{"compound": "TaCl₃", "space_group": "No. 12", "method": "BLYP", "remark": "it relaxed far from the starting structure", "Ta spin moment [Bohr magnetons]": 0.00}
{"compound": "C15 Laves phase TaV₂", "method": "vdW-DF3-opt2", "Ta spin moment [Bohr magnetons]": 0.00, "V spin moment [Bohr magnetons]": 0.00}